When interstitial C in Co28Al [I-43m] is calculated with DFT (r2SCAN), the binding energy of an extra carbon atom to the host lattice is -1.27 eV, the ΔV_rel(C_i) is 4.9 Å3 and the change in total magnetic moment of the cell on adding one C atom is -1 Bohr magnetons.
We ran r2SCAN+rVV10 on Tb2Pt3Ge5 [Cmc21] and found that its mass per unit volume is 11.63 g/cm³, its energy relative to competing phases is 36 meV per atom and its total density of states (TDOS) at E_F is 0.25 per eV per atom.
We ran DFT (r2SCAN) on a (210)-oriented surface of NbNiAs [Pnma] (treated as non-magnetic) and found that its work function Φ is 4.4 eV.
We ran an optimally tuned hybrid (PBE-based, with a spin-orbit correction) on InAlO3 [P6_3/mmc] and found that its calculated smallest vertical gap minus fundamental gap at the optimally tuned hybrid level is 0.33 eV.
When a (310)-oriented surface of Ni3Bi2Sb [Cmcm] (slab: large) is calculated with DFT (r2SCAN), the ΔE_H* (r2SCAN) is -0.512 eV, the CO adsorption energy (r2SCAN) is -1.66 eV and the ΔE(H*) − ΔE(CO*) computed with r2SCAN is 1.15 eV.
When CsEuMo2O8 [Pccm] is calculated with hybrid DFT (HSE06), the calculated bandgap is 3.2 eV.
When Ti2MoIn [Fm-3m] is calculated with DFT (r2SCAN), the ⟨γ⟩_Wulff is 2.04 J/m2, the flatness of the equilibrium crystal shape is 1, the elongation of the equilibrium crystal shape is 1, the equilibrium crystal shape (ECS) sphericity Ψ is 0.97 and the nanoparticle formation energy (size 5 nm) is 0.071 eV atom⁻¹.
We ran hybrid DFT (HSE06) on La3CdAlS7 [P6_3] and found that its calculated direct band gap is 3.44 eV, its calculated fundamental gap including spin–orbit effects is 3.33 eV, its mass per unit volume is 4.62 g/cm³ and its energy relative to competing phases is 24 meV per atom.
In experiments on ZnAl2S4 (Fd-3m), the density is 3.3 g/cm³ (spinel, experimental density). We ran DFT (r2SCAN) on spinel ZnAl2S4 and found that its mass per unit volume is 3.27 g/cm³, its energy relative to competing phases is -27 meV per atom and its cohesive energy of the solid is 4.12 eV atom⁻¹.
When Cu2HgSnTe3S [Cm] is calculated with hybrid DFT (HSE06), the calculated bandgap is 0.4 eV.
When a (210)-oriented surface of BaOsGa3 [Pm-3m] is calculated with DFT (PBEsol), the E_surf is 1.3 J/m2.
When a (10-12)-oriented surface of Hf4Al3 [P6/mmm] is calculated with DFT (r2SCAN), the E_surf is 2.0 J/m2.
When ZrAuIn [P-62m] is calculated with r2SCAN+rVV10, the G is 61 GPa and the elastic modulus (E) is 160 GPa.
When a substitutional nitrogen impurity at the oxygen site (N_O) in cubic MgO2 is calculated with the study of a defect (r2SCAN, against HSE06's band edges), the defect formation energy (DFE) with E_F at the center of the band gap, under defect-favoring growth conditions is 4.05 eV.
We ran DFT (r2SCAN) on Fe4RhGa2 [R-3m] and found that its magnetic moment is 0.0 μ_B/atom.
We ran DFT (r2SCAN) on a (10-11)-oriented surface of ErMgAu [P-62m] and found that its E_surf is 1.2 J/m2.